| Compound | Symmetry | Case | Method | net spin within the atom's Voronoi cell [electrons] | PAW-sphere s spin population of the atom [electrons] | p-projected spin magnetization within the atom's PAW sphere [electrons] | Atomic d spin population ρ_d (PAW sphere) [electrons] |
|---|---|---|---|---|---|---|---|
| 4H-SiC | P63mc | B on C's site next to Ge on Si's site, 4H polytype, charge 0, spin 1/2, on the hexagonal site of Si and the quasi-cubic site of C, about C1 symmetry, nucleus: Si with 4 C at 1.88 to 1.89 Å, 4.81 Å from the atom with the most spin | DFT-HSE06 | 0.011 | -0.001 | 0.005 | 0.006 |